formula, space group, system, functional, remark, result
3C-SiC, F-43m, "Ag on Si's site, 3C polytype, charge -1, spin 1, about C3v symmetry, nucleus: C with 3 Si at 1.82 to 1.84 Å and 1 Ag at 2.15 Å, with the most spin, mean of 3 alike", r2SCAN on HSE06 geometries, in a test radical the isotropic part was over 25% off the all-electron value, ¹³C Fermi contact term a 31.1 MHz; dipolar ¹³C hyperfine coupling constant T (A∥ = a_iso + 2T) 17.2 MHz
cubic diamond (C), -, "(V_{C} + Sn_{C}) complex, charge +1, spin 1/2, about C2h symmetry, nucleus: C with 4 C at 1.54 to 1.55 Å, 2.41 Å from the atom with the most spin, mean of 2 alike", PBEsol on HSE06 geometries, not a gapped ground state in this method, ¹³C Fermi contact term a 8.76 MHz; dipolar ¹³C hyperfine coupling constant T (A∥ = a_iso + 2T) 2.00 MHz; atomic spin population (Voronoi partitioning) 0.014 electrons
polar orthorhombic HfO2, Pca2_1, "(V_{O} + C_{O}) complex, charge +1, spin 1/2, on the O site with 4 Hf at a mean 2.18 Å and the O site with 4 Hf at a mean 2.18 Å, about C1 symmetry, nucleus: C with 4 Hf at 2.15 to 2.44 Å, part of the defect and with the most spin", HSE06, this charge is never the stable one; the electron may be partly the host's own, ¹³C Fermi contact term a 39.5 MHz; dipolar ¹³C hyperfine coupling constant T (A∥ = a_iso + 2T) 57.8 MHz; atomic spin population (Voronoi partitioning) 0.694 electrons; PAW-sphere s spin population of the atom 0.017 electrons; p-projected spin magnetization within the atom's PAW sphere 0.338 electrons